DFT results

r2SCAN gives Pd$_{2}$CuAu$_{3}$In$_{3}$ (space group P$\bar{6}$2m, hexagonal) a theoretical band gap of 0.0 eV. r2SCAN predicts that Y8GaP3Se4 (space group R-3m) has an electrons per atom (filled shells, Y 4d) of 2.0, an electrons per atom (filled shells, Ga 4s) of 1.2, a band centre from the Fermi level (filled shells, Ga 4s) of -6.11 eV, an electrons per atom (filled shells, Ga 4p) of 2.6, a band centre from the Fermi level (filled shells, Ga 4p) of -1.14 eV and an electrons per atom (filled shells, P 3p) of 4.0. HSE06 gives Sr$_{2}$MnPdO$_{6}$ (space group R$\bar{3}$m, rhombohedral) a theoretical band gap of 2.0 eV. r2SCAN predicts that Mg$_{4}$Ag$_{3}$Zn$_{2}$ (space group C2/m, monoclinic) has a states at the Fermi level per eV per atom of its element (Ag 4d) of 0.024 and a states at the Fermi level per eV per atom of its element (Zn 3d) of 0.003.